First-principles data

Task: estimate the HSE06 result for Hf3Ge2 [No. 127] (at 7.5 gigapascals).
Answer: atomic volume 18.0 A^3/atom